First-principles data

crystal  space group  case  method  strain along the (0001) plane normal [%]
Ta₃MoN₂  P3m1, trigonal  +3% (0001) biaxial strain  DFT-r2SCAN  -3.119
ordered CdS₀.₂Se₀.₂Te₀.₆  R3m, rhombohedral  +3% (0001) biaxial strain  DFT-HSE06  -2.271
YSc₂Al₂N₅  R3m, rhombohedral  -2% (0001) biaxial strain  DFT-r2SCAN  0.736
ordered ZrS₀.₂Se₁.₈  P3m1, trigonal  -2% (0001) biaxial strain  HSE06+D3  0.757
BTe₃O₃F₁₅  P6₃/m, hexagonal  -3% (0001) biaxial strain  HSE06+D3  0.584
Fe₅Co₂Ni  R3m, rhombohedral  +2.4% (0001) biaxial strain  DFT-r2SCAN  -1.168
Sn₅Se₆  R3̄m, rhombohedral  +2% (0001) biaxial strain  r²SCAN+rVV10  -2.502
ordered Hg₀.₃₇₅Zn₀.₆₂₅S₀.₇₅Se₀.₂₅  P3m1, trigonal  +0.8% (0001) biaxial strain  DFT-r2SCAN  -0.577
Sn₂As₂Te₅  P3̄m1, trigonal  -1% (0001) biaxial strain  r²SCAN+rVV10  1.241
Zr6GaP2  P-62m  -1.5% biaxial strain in the (0001) plane  DFT-r2SCAN  1.362
ordered Hf₀.₂Ti₀.₈S₂  P3̄m1, trigonal  +3% (0001) biaxial strain  r²SCAN+D3(BJ)  -1.375
ordered In₀.₈₇₅Ga₀.₁₂₅Se₀.₅S₀.₅  P3m1, trigonal  -1.5% (0001) biaxial strain  r²SCAN+D3(BJ)  0.926
Al3B3N4As2  P3m1  -1% biaxial strain in the (0001) plane  r²SCAN+rVV10  0.334
Sr₆Ca₆SnSi₅  P6̄, hexagonal  +0.75% (0001) biaxial strain  DFT-r2SCAN  -0.442
ordered MoS₀.₅Se₁.₅  P3m1, trigonal  -3% (0001) biaxial strain  r²SCAN+D3(BJ)  1.366
SiBi₄Te₇  P3̄m1, trigonal  -0.75% (0001) biaxial strain  r²SCAN+rVV10  0.818